Calculated properties

According to PBE, the (100) surface of tetragonal GeO2 (6.7 Å film) has a conduction band minimum below the vacuum level of 6.2 eV.
According to r2SCAN, the (001) surface of InCl (Cmcm) (6.8 Å film) has a conduction band minimum below the vacuum level of 3.1 eV.
According to PBEsol+D3(BJ), a sheet of GaSe (P-6m2) (4 layers) has a conduction band minimum below the vacuum level of 4.2 eV. When GaSe (phase not stated) is measured, the electron affinity is 3.35 eV.
According to rev-vdW-DF2, an atomically thin sheet of ordered Sn0.5Ge0.5Se0.5Te0.5 (Pmc21) (2 layers) (remark: doubtful) has a conduction band minimum below the vacuum level of 3.7 eV.
At the PBE level, the (11-20) surface of ordered In0.2Al0.8P0.4As0.6 (R3m) (8.0 Å film) shows a conduction band minimum below the vacuum level of 4.3 eV.
At the r2SCAN level, the (11-20) surface of Sc2Y2Si3 (P-6m2) (4.7 Å film) shows a conduction band minimum below the vacuum level of 3.4 eV.
At the PBEsol level, the (100) surface of IrSbTe (Pca21) (12.8 Å film) shows a conduction band minimum below the vacuum level of 4.7 eV.
At the PBEsol+D3(BJ) level, the (100) surface of Si5C (I-4m2) (3.6 Å film, hydrogen-capped) shows a conduction band minimum below the vacuum level of 3.5 eV.
According to rVV10, the (11-20) surface of Li2SnN2 (P-3m1) (9.8 Å film) has a conduction band minimum below the vacuum level of 3.8 eV.
According to LDA, the (100) surface of ordered YSc0.5In0.5N2 (I4/mmm) (9.5 Å film) has a conduction band minimum below the vacuum level of 3.2 eV.
At the RPBE level, an atomically thin sheet of ordered Sb2S1.5Te1.5 (remark: doubtful) shows a conduction band minimum below the vacuum level of 4.8 eV.
At the r2SCAN level, the (11-20) surface of ordered Mg0.5Zn0.5O (R3m) (9.7 Å film) shows a conduction band minimum below the vacuum level of 3.3 eV.
According to PBEsol, an atomically thin sheet of HfSnO3 has a conduction band minimum below the vacuum level of 2.0 eV.
According to LDA+SOC, an atomically thin sheet of BiSbTe3 (R3m) (1 layer) has a conduction band minimum below the vacuum level of 4.9 eV.
At the rev-vdW-DF2 level, the (110) surface of zincblende Sn0.5Ge0.5 (8.8 Å film, hydrogen-capped) shows a conduction band minimum below the vacuum level of 4.2 eV.
At the PBEsol+U level, the (010) surface of Ti2N2O (Cmc21) (12.1 Å film) shows a conduction band minimum below the vacuum level of 2.1 eV.
At the PBE level, an atomically thin sheet of ZrHf2Se5Te shows a conduction band minimum below the vacuum level of 5.0 eV.
At the PBE+D3(BJ) level, a sheet of WSSe (R3m) (4 layers) (remark: doubtful) shows a conduction band minimum below the vacuum level of 3.3 eV.
At the HSE06+D3(BJ) level, the (110) surface of gamma-CuI (F-43m) (10.6 Å film) shows a conduction band minimum below the vacuum level of 2.6 eV. In experiments on CuI (F-43m), the electron affinity is 3 eV.
According to PBE0@PBE, the (100) surface of ordered Ge0.5Si0.5O2 (Cmmm) (12.3 Å film) has a conduction band minimum below the vacuum level of 4.1 eV.
At the LDA level, the (111) surface of SnCs2Cl6 (Fm-3m) (17.3 Å film) shows a conduction band minimum below the vacuum level of 4.5 eV.
According to PBEsol, an atomically thin sheet of ordered GaTe0.25Se0.25S0.5 has a conduction band minimum below the vacuum level of 3.9 eV.
According to PBE, a sheet of 3R-MoS2 (R3m) (3 layers) (remark: doubtful) has a conduction band minimum below the vacuum level of 4.2 eV. Measurements on MoS2 (P63/mmc) find an electron affinity of 4 eV.
At the r2SCAN level, a sheet of Ti3SnS8 shows a conduction band minimum below the vacuum level of 6.4 eV.
According to PBEsol, the (11-20) surface of SnPbSTe (R3m) (8.6 Å film) has a conduction band minimum below the vacuum level of 3.7 eV.
According to B3LYP, an atomically thin sheet of Bi2SnTe4 has a conduction band minimum below the vacuum level of 3.9 eV.
According to PBEsol, a (100) film of HfO2 (about 12 Å thick, with S for the outermost O) has a conduction band minimum below the vacuum level of 5.1 eV.
According to PBE, the (001) surface of m-ZrO2 (8.0 Å film) has a conduction band minimum below the vacuum level of 3.2 eV. Measurements on ZrO2 (phase not stated) find an electron affinity of 2.4 eV.
At the PBE+D3 level, the (11-20) surface of hexagonal Li3P (4.2 Å film) shows a conduction band minimum below the vacuum level of 2.3 eV.
According to vdW-DF-cx, an atomically thin sheet of SiAs has a conduction band minimum below the vacuum level of 3.8 eV.
At the r2SCAN+D3(BJ)-ATM level, the (001) surface of orthorhombic ScLaO3 (Pnma) (5.6 Å film) shows a conduction band minimum below the vacuum level of 1.8 eV.
According to PBE, the (111) surface of antifluorite K2S (12.9 Å film) has a conduction band minimum below the vacuum level of 1.1 eV.